Task: estimate the rev-vdW-DF2 result for HCO_ads on rhodium (211).
Answer: shortest adsorbate-to-substrate C–Rh bond distance 2.05 Å, shortest adsorbate-to-substrate O–Rh bond distance 2.15 Å, carbon–hydrogen bond length in the adsorbate 1.16 Å and carbon–oxygen bond length in the adsorbate 1.34 Å